Relaxed structures from a DFT study of Si on Al's site at the Sb core of the 30° Shockley partial in AlSb (F-43m)

They can include metastable forms and reference structures, such as a clean host or a free molecule. Learned potentials proposed many of the starting structures, and made any amorphous part.

The defect in the dipole's cell (Al287Sb288Si, charge +1), relaxed in r2SCAN:
576
Lattice="23.3494 -21.4254 1.0394 22.1577 21.4254 -0.9375 0 0 17.4789" pbc="T T T"
Sb 13.611 10.245 -0.396
Al 16.154 11.13 -0.26
Al 31.293 11.133 -0.329
Sb 18.734 6.689 -0.21
Sb 26.312 6.668 -0.177
Al 21.267 7.567 -0.174
Al 28.828 7.551 -0.237
Sb 21.232 10.24 -0.189
Sb 28.79 10.224 -0.241
Al 23.758 11.124 -0.183
Sb 16.182 13.811 -0.232
Al 18.722 14.698 -0.154
Al 26.275 14.686 -0.178
Al 18.819 4.021 -0.139
Al 26.391 3.995 -0.118
Sb 23.756 13.799 -0.144
Sb 18.791 17.374 -0.061
Sb 26.299 17.363 -0.093
Al 24.005 0.435 0.038
Al 21.329 18.283 -0.035
Al 16.583 0.483 0.069
Sb 14.098 -0.477 0.152
Al 14.131 -3.191 0.314
Al 29.271 -3.119 0.253
Sb 31.912 -7.563 0.423
Sb 34.465 -3.911 0.417
Al 11.682 -6.883 0.498
Al 34.444 -6.614 0.525
Sb 11.704 -4.246 0.501
Sb 9.133 -7.634 0.641
Al 6.643 -3.159 0.77
Al 37.026 -3.065 0.912
Sb 6.729 -0.465 0.946
Al 4.267 0.484 1.057
Sb 44.902 -0.462 1.169
Al 42.401 0.449 1.234
Sb 4.609 3.143 1.323
Sb 37.195 -0.406 1.368
Al 7.167 4.025 1.39
Sb 7.233 6.699 1.495
Al 37.579 4.077 1.617
Sb 37.619 6.74 1.656
Al 9.785 7.547 1.704
Sb 35.073 3.256 1.81
Al 32.587 7.614 1.805
Sb 32.567 10.276 1.831
Al 12.343 11.173 1.763
Sb 12.465 3.017 1.852
Sb 14.902 6.667 1.872
Sb 30.095 6.675 1.939
Sb 17.426 10.239 1.938
Sb 10.454 -0.65 1.965
Al 15.008 3.99 1.964
Al 30.162 3.999 2.005
Sb 22.532 6.675 2.019
Al 17.447 7.561 1.962
Al 25.055 7.559 2.008
Sb 25.018 10.233 1.997
Al 19.963 11.127 1.994
Al 27.537 11.116 1.953
Sb 19.977 13.804 2.033
Sb 27.528 13.792 1.988
Sb 32.741 -0.455 2.12
Sb 20.085 3.119 2.069
Sb 27.655 3.105 2.07
Al 22.61 4.003 2.082
Al 22.505 14.696 2.051
Sb 22.559 17.373 2.144
Al 25.081 18.281 2.119
Sb 25.302 -0.459 2.219
Si 12.799 0.423 2.222
Al 27.815 0.433 2.181
Al 20.256 0.453 2.24
Sb 17.747 -0.454 2.287
Sb 20.401 -18.296 2.397
Al 22.918 -17.389 2.36
Sb 22.989 -14.713 2.442
Al 22.991 -6.688 2.447
Sb 22.93 -4.015 2.373
Al 17.89 -3.129 2.4
Al 25.453 -3.129 2.38
Al 17.971 -13.806 2.506
Al 25.514 -13.82 2.453
Sb 17.975 -11.134 2.532
Sb 25.543 -11.144 2.482
Al 28.075 -10.257 2.53
Al 20.492 -10.249 2.483
Sb 20.471 -7.575 2.463
Sb 28.071 -7.581 2.5
Al 15.422 -6.723 2.547
Sb 15.389 -4.042 2.492
Sb 30.565 -4.013 2.48
Al 33.092 -3.078 2.533
Al 30.605 -6.689 2.582
Al 10.422 -3.293 2.623
Al 35.056 0.717 2.62
Sb 33.166 -11.183 2.691
Al 12.935 -10.297 2.674
Sb 12.92 -7.63 2.709
Sb 35.716 -7.557 2.742
Al 7.881 -6.751 2.841
Sb 7.898 -4.076 2.905
Al 38.266 -6.7 2.982
Al 8.158 0.493 3.026
Sb 38.325 -4.022 3.071
Al 40.887 -3.142 3.171
Sb 3.084 -0.461 3.241
Al 0.588 0.46 3.302
Sb 41.153 -0.473 3.4
Al 38.655 0.399 3.504
Sb 8.495 3.106 3.566
Sb 38.803 3.101 3.752
Sb 11.083 6.599 3.908
Al 36.366 7.606 3.861
Al 11.071 3.894 3.969
Al 33.87 4.175 4.006
Sb 33.829 6.815 3.997
Al 13.612 7.555 4.034
Sb 13.612 10.247 3.972
Al 31.309 11.133 4.036
Al 28.836 7.564 4.129
Sb 28.798 10.237 4.127
Al 16.153 11.137 4.111
Sb 16.173 13.82 4.141
Sb 16.275 3.126 4.194
Sb 31.427 3.104 4.177
Al 18.815 4.012 4.24
Al 26.392 3.997 4.249
Sb 18.729 6.682 4.162
Sb 26.322 6.671 4.19
Al 21.263 7.565 4.196
Sb 21.233 10.239 4.18
Al 23.76 11.127 4.186
Sb 23.768 13.804 4.223
Al 18.714 14.7 4.221
Al 26.289 14.696 4.19
Al 31.521 0.407 4.33
Sb 23.879 3.109 4.276
Sb 18.772 17.376 4.32
Sb 26.342 17.377 4.271
Al 21.307 18.282 4.341
Sb 21.538 -0.453 4.416
Sb 29.02 -0.463 4.412
Al 24.045 0.439 4.396
Al 16.426 0.471 4.415
Sb 24.164 -18.288 4.539
Al 21.666 -3.125 4.549
Sb 13.864 -0.445 4.503
Al 19.145 -17.399 4.598
Al 26.697 -17.381 4.555
Sb 26.776 -14.706 4.641
Al 21.728 -13.821 4.635
Sb 24.257 -7.579 4.642
Sb 19.154 -4.02 4.583
Sb 26.73 -4.023 4.589
Al 14.086 -3.155 4.642
Al 29.257 -3.125 4.631
Sb 19.211 -14.718 4.674
Al 29.313 -13.818 4.711
Sb 21.747 -11.144 4.666
Sb 29.356 -11.138 4.729
Al 16.719 -10.259 4.73
Al 24.271 -10.254 4.664
Sb 16.698 -7.586 4.718
Al 19.211 -6.694 4.65
Al 26.786 -6.696 4.671
Sb 14.214 -11.162 4.827
Al 31.898 -10.253 4.85
Sb 31.917 -7.559 4.791
Sb 34.484 -3.908 4.781
Al 11.624 -6.709 4.876
Al 34.451 -6.612 4.891
Sb 11.587 -4.003 4.9
Sb 9.128 -7.62 5.012
Al 6.707 -3.154 5.138
Sb 6.977 -0.47 5.25
Al 35.117 0.716 5.235
Al 37.067 -3.099 5.26
Al 4.441 0.459 5.379
Sb 44.822 -0.461 5.563
Al 42.323 0.451 5.64
Sb 37.432 -0.474 5.717
Sb 4.635 3.13 5.682
Al 7.184 4.015 5.756
Sb 7.246 6.692 5.853
Al 37.606 4.08 5.956
Sb 37.628 6.742 6.026
Sb 35.117 3.233 6.135
Al 9.796 7.541 6.061
Al 12.344 11.175 6.131
Sb 12.402 3.061 6.229
Sb 14.902 6.671 6.247
Al 32.58 7.625 6.208
Sb 32.565 10.284 6.214
Al 14.953 3.993 6.342
Al 30.151 4.004 6.343
Sb 30.089 6.68 6.309
Al 17.445 7.564 6.333
Sb 17.429 10.241 6.304
Al 27.531 11.105 6.324
Sb 20.089 3.117 6.44
Sb 27.646 3.105 6.441
Sb 22.532 6.672 6.386
Al 25.054 7.554 6.374
Sb 25.013 10.226 6.366
Al 19.965 11.127 6.362
Sb 19.982 13.803 6.398
Sb 27.513 13.777 6.364
Al 22.51 14.697 6.415
Sb 32.961 -0.394 6.474
Al 22.612 4.001 6.452
Sb 22.568 17.374 6.501
Al 25.09 18.287 6.473
Sb 17.741 -0.454 6.581
Sb 25.27 -0.463 6.612
Al 20.252 0.449 6.567
Al 27.772 0.433 6.583
Al 22.905 -17.387 6.734
Al 17.879 -3.126 6.75
Sb 20.384 -18.294 6.771
Sb 22.983 -14.71 6.814
Al 25.508 -13.811 6.825
Sb 20.467 -7.573 6.841
Al 22.988 -6.689 6.822
Sb 15.372 -4.021 6.823
Sb 22.924 -4.016 6.751
Sb 30.59 -3.99 6.845
Al 25.446 -3.131 6.755
Al 12.621 0.445 6.787
Al 17.977 -13.803 6.874
Sb 17.977 -11.131 6.908
Sb 25.544 -11.135 6.852
Al 20.492 -10.247 6.857
Al 28.078 -10.249 6.903
Sb 28.081 -7.57 6.87
Al 15.42 -6.705 6.895
Al 30.617 -6.673 6.949
Al 33.123 -3.043 6.89
Al 12.934 -10.297 7.01
Sb 12.924 -7.633 7.004
Sb 33.17 -11.188 7.054
Sb 35.712 -7.554 7.114
Al 7.864 -6.772 7.221
Al 10.362 -3.281 7.2
Sb 7.857 -4.109 7.313
Al 38.259 -6.695 7.363
Sb 38.306 -4.015 7.469
Sb 3.126 -0.453 7.534
Al 40.866 -3.132 7.554
Al 0.625 0.461 7.618
Al 7.987 0.496 7.567
Sb 10.349 -0.663 7.809
Sb 41.059 -0.456 7.823
Al 38.553 0.475 7.965
Sb 8.458 3.12 7.958
Sb 38.786 3.149 8.137
Al 36.362 7.613 8.228
Al 11.046 3.937 8.334
Al 33.869 4.053 8.349
Sb 11.066 6.631 8.292
Sb 13.613 10.254 8.341
Sb 33.853 6.726 8.355
Al 13.606 7.563 8.403
Al 31.292 11.133 8.409
Sb 16.28 3.12 8.549
Sb 31.392 3.131 8.535
Sb 18.734 6.689 8.531
Al 28.827 7.549 8.503
Sb 28.789 10.222 8.499
Al 16.156 11.136 8.479
Sb 16.184 13.815 8.507
Al 31.607 0.468 8.617
Sb 23.873 3.105 8.65
Al 18.807 4.019 8.603
Al 26.389 3.994 8.623
Sb 26.311 6.666 8.562
Al 21.266 7.567 8.565
Sb 21.231 10.24 8.551
Al 23.757 11.123 8.556
Sb 23.754 13.798 8.595
Al 18.724 14.701 8.585
Al 26.271 14.686 8.561
Sb 26.295 17.362 8.645
Sb 29.097 -0.454 8.747
Sb 18.792 17.376 8.678
Al 21.329 18.284 8.704
Sb 14.109 -0.487 8.838
Sb 21.479 -0.451 8.791
Al 23.996 0.434 8.777
Al 16.565 0.464 8.779
Sb 24.173 -18.288 8.899
Al 26.706 -17.383 8.911
Al 21.644 -3.122 8.919
Al 19.144 -17.391 8.978
Sb 19.21 -14.712 9.049
Sb 26.782 -14.708 9.001
Al 21.728 -13.818 9.008
Sb 21.752 -11.141 9.037
Al 24.275 -10.251 9.036
Sb 24.263 -7.575 9.012
Al 19.192 -6.687 9.021
Al 26.793 -6.689 9.04
Sb 19.128 -4.011 8.952
Sb 26.74 -4.015 8.956
Al 14.133 -3.169 9.028
Al 29.271 -3.12 8.994
Al 29.322 -13.828 9.074
Sb 29.358 -11.146 9.096
Al 16.704 -10.251 9.098
Sb 16.675 -7.573 9.086
Sb 14.19 -11.14 9.196
Al 31.899 -10.258 9.215
Sb 31.913 -7.563 9.16
Al 11.68 -6.875 9.238
Sb 11.708 -4.242 9.245
Sb 34.466 -3.91 9.156
Al 34.444 -6.613 9.264
Sb 9.132 -7.636 9.381
Al 6.636 -3.152 9.513
Al 37.027 -3.065 9.651
Sb 6.691 -0.458 9.678
Al 4.243 0.489 9.79
Sb 44.902 -0.461 9.908
Al 42.401 0.449 9.973
Sb 37.197 -0.405 10.108
Sb 4.604 3.145 10.062
Al 7.167 4.02 10.136
Sb 7.235 6.697 10.236
Al 37.58 4.078 10.357
Sb 37.619 6.741 10.396
Al 9.784 7.556 10.442
Sb 35.073 3.257 10.55
Al 32.586 7.614 10.544
Al 12.344 11.177 10.502
Sb 12.442 3.078 10.562
Sb 14.914 6.689 10.609
Sb 32.566 10.275 10.57
Sb 10.432 -0.671 10.734
Al 14.969 4.015 10.692
Al 30.161 3.998 10.745
Sb 30.094 6.675 10.679
Al 17.452 7.575 10.701
Al 25.051 7.555 10.748
Sb 25.013 10.228 10.737
Sb 17.432 10.251 10.677
Al 19.966 11.132 10.734
Al 27.531 11.109 10.692
Sb 27.519 13.782 10.727
Sb 20.078 3.117 10.809
Sb 27.654 3.104 10.81
Al 22.603 4.001 10.822
Sb 22.529 6.672 10.758
Sb 19.979 13.808 10.773
Al 22.506 14.699 10.79
Sb 32.742 -0.455 10.86
Al 27.809 0.432 10.921
Sb 22.558 17.375 10.884
Al 25.08 18.281 10.858
Sb 25.293 -0.459 10.959
Sb 17.723 -0.448 11.023
Al 20.234 0.45 10.979
Al 12.814 0.451 10.971
Sb 20.4 -18.296 11.136
Al 22.918 -17.388 11.099
Sb 22.924 -4.012 11.113
Al 17.875 -3.12 11.138
Al 25.448 -3.129 11.119
Sb 22.99 -14.713 11.182
Al 17.969 -13.801 11.246
Al 25.516 -13.82 11.192
Sb 25.544 -11.144 11.222
Al 20.49 -10.245 11.223
Sb 20.465 -7.571 11.203
Sb 28.072 -7.581 11.24
Al 22.987 -6.686 11.187
Sb 15.373 -4.027 11.228
Sb 30.566 -4.015 11.22
Sb 17.972 -11.127 11.272
Al 28.076 -10.258 11.27
Al 15.415 -6.705 11.285
Al 30.607 -6.692 11.322
Al 33.092 -3.079 11.273
Sb 33.166 -11.176 11.43
Al 12.933 -10.294 11.413
Sb 12.919 -7.628 11.447
Al 10.392 -3.287 11.353
Al 35.057 0.717 11.359
Sb 35.717 -7.553 11.481
Al 7.87 -6.762 11.579
Sb 7.882 -4.096 11.643
Al 38.267 -6.698 11.721
Al 8.16 0.46 11.742
Sb 38.327 -4.02 11.811
Al 40.889 -3.141 11.911
Sb 3.08 -0.461 11.983
Al 0.586 0.46 12.044
Sb 41.156 -0.472 12.141
Al 38.657 0.399 12.245
Sb 8.497 3.085 12.3
Sb 38.804 3.101 12.491
Al 36.366 7.608 12.601
Al 11.068 3.922 12.669
Al 33.87 4.176 12.746
Sb 11.075 6.621 12.656
Sb 33.828 6.816 12.736
Sb 13.613 10.253 12.713
Al 13.61 7.561 12.768
Al 31.308 11.132 12.776
Sb 16.259 3.119 12.916
Sb 31.427 3.103 12.916
Sb 18.727 6.68 12.9
Sb 26.32 6.669 12.929
Al 21.26 7.563 12.936
Al 28.835 7.562 12.868
Sb 21.232 10.238 12.92
Sb 28.796 10.235 12.866
Al 16.153 11.141 12.851
Al 23.759 11.125 12.925
Sb 16.174 13.823 12.882
Al 26.287 14.693 12.929
Sb 23.876 3.108 13.015
Al 18.797 4.008 12.974
Al 26.39 3.995 12.989
Sb 23.766 13.802 12.963
Al 18.715 14.702 12.961
Sb 26.339 17.374 13.011
Sb 29.019 -0.464 13.149
Al 24.033 0.438 13.137
Al 31.52 0.407 13.069
Sb 18.773 17.378 13.061
Al 21.309 18.283 13.082
Sb 21.522 -0.452 13.158
Al 16.41 0.458 13.178
Sb 24.162 -18.288 13.279
Al 19.145 -17.398 13.338
Al 26.695 -17.381 13.293
Sb 19.144 -4.014 13.321
Sb 26.728 -4.023 13.326
Al 21.658 -3.123 13.29
Sb 13.883 -0.471 13.29
Sb 19.211 -14.717 13.412
Sb 26.777 -14.707 13.382
Al 21.728 -13.821 13.374
Al 29.315 -13.819 13.45
Sb 21.747 -11.143 13.404
Al 24.271 -10.254 13.402
Sb 24.256 -7.578 13.38
Al 19.205 -6.689 13.391
Al 26.786 -6.696 13.41
Al 14.094 -3.142 13.403
Al 29.256 -3.125 13.369
Sb 29.357 -11.139 13.47
Al 16.715 -10.249 13.47
Sb 16.691 -7.575 13.459
Sb 31.918 -7.561 13.533
Sb 34.484 -3.908 13.522
Sb 14.212 -11.16 13.566
Al 31.9 -10.255 13.593
Al 11.621 -6.704 13.613
Al 34.452 -6.613 13.632
Sb 11.589 -4.002 13.623
Sb 9.127 -7.623 13.748
Al 6.704 -3.16 13.872
Al 37.068 -3.099 14
Sb 6.977 -0.477 13.981
Al 35.117 0.716 13.974
Al 4.445 0.456 14.119
Sb 44.827 -0.461 14.308
Al 42.326 0.451 14.383
Sb 4.635 3.128 14.42
Sb 37.433 -0.473 14.456
Al 7.186 4.009 14.475
Sb 7.246 6.687 14.593
Al 37.606 4.08 14.696
Sb 37.628 6.742 14.765
Al 9.794 7.538 14.809
Sb 12.404 3.06 14.945
Sb 35.117 3.233 14.874
Al 32.58 7.625 14.948
Al 12.343 11.173 14.873
Sb 14.902 6.672 14.981
Sb 30.089 6.68 15.048
Sb 17.429 10.242 15.043
Sb 32.565 10.284 14.954
Al 14.952 3.994 15.064
Al 30.15 4.004 15.082
Sb 22.531 6.672 15.126
Al 17.445 7.565 15.069
Al 25.054 7.554 15.114
Sb 25.013 10.226 15.106
Al 19.965 11.127 15.102
Al 27.531 11.106 15.063
Sb 19.983 13.803 15.138
Sb 27.515 13.778 15.103
Sb 32.961 -0.394 15.212
Sb 20.085 3.117 15.173
Sb 27.646 3.105 15.18
Al 22.61 4 15.19
Al 22.511 14.697 15.155
Sb 22.57 17.375 15.242
Al 25.093 18.286 15.213
Sb 17.736 -0.453 15.341
Sb 25.269 -0.463 15.348
Al 20.249 0.449 15.321
Al 27.771 0.432 15.321
Sb 20.384 -18.295 15.511
Al 22.906 -17.387 15.474
Sb 22.924 -4.016 15.487
Al 17.88 -3.125 15.497
Al 25.446 -3.131 15.493
Al 12.652 0.45 15.516
Sb 22.983 -14.711 15.553
Al 17.976 -13.803 15.612
Al 25.509 -13.812 15.564
Sb 17.976 -11.131 15.645
Sb 25.544 -11.136 15.591
Al 20.492 -10.247 15.595
Al 28.078 -10.249 15.642
Sb 20.467 -7.573 15.578
Sb 28.08 -7.57 15.609
Al 15.419 -6.704 15.647
Al 22.988 -6.689 15.56
Sb 15.373 -4.019 15.579
Sb 30.59 -3.99 15.583
Al 33.123 -3.043 15.63
Al 12.934 -10.297 15.749
Sb 12.922 -7.632 15.741
Al 30.617 -6.673 15.689
Sb 33.169 -11.19 15.803
Sb 35.712 -7.556 15.856
Al 10.371 -3.289 15.922
Al 7.867 -6.774 15.957
Sb 7.862 -4.109 16.048
Al 38.259 -6.696 16.104
Sb 38.306 -4.015 16.21
Al 40.866 -3.132 16.295
Sb 3.141 -0.455 16.281
Al 7.996 0.488 16.293
Al 0.636 0.459 16.363
Sb 10.375 -0.659 16.52
Sb 41.059 -0.456 16.563
Al 38.552 0.474 16.705
Sb 8.449 3.112 16.691
Sb 38.786 3.149 16.876
Al 11.037 3.898 17.046
Sb 11.071 6.603 17.045
Al 36.362 7.612 16.967
Al 33.869 4.053 17.088
Sb 33.853 6.726 17.094
Al 13.606 7.552 17.14
Sb 16.288 3.127 17.277
Sb 31.392 3.131 17.274
Al 31.608 0.469 17.355
Sb 23.875 3.106 17.387
Sb 21.491 -0.453 17.533
Sb 29.098 -0.453 17.484
Sb 24.175 -18.289 17.639
Al 26.709 -17.385 17.649
Al 19.145 -17.393 17.716
Sb 26.781 -14.71 17.741
Al 21.728 -13.819 17.747
Sb 24.264 -7.576 17.75
Sb 19.136 -4.016 17.691
Sb 26.741 -4.015 17.694
Al 21.651 -3.124 17.66
Sb 19.211 -14.714 17.786
Al 29.319 -13.829 17.81
Sb 21.752 -11.142 17.775
Sb 29.357 -11.146 17.835
Al 16.706 -10.258 17.837
Al 24.275 -10.252 17.774
Sb 16.681 -7.582 17.827
Al 19.197 -6.692 17.761
Al 26.793 -6.69 17.778
Sb 14.19 -11.141 17.935
Al 31.897 -10.257 17.958
